Simulation summary

low-cristobalite SiO₂ (101) facet terminated by single silanols at 4.9/nm², surface O atom (bonded to Si, and to Hf of the adsorbate; 0.2 Å above the adsorbate-free surface's top heavy atom) beside the adsorbed product of the step O-H* + Hf(MeCp)2Me(OMe) → O-Hf(MeCp)2(OMe)* + CH4, areal coverage of 0.61 per square nanometer by r²SCAN+rVV10 (remark: the product may have lower forms) => bonded O–Si distance 1.60 Å, length of the O-Hf bond to the adsorbed species 1.99 Å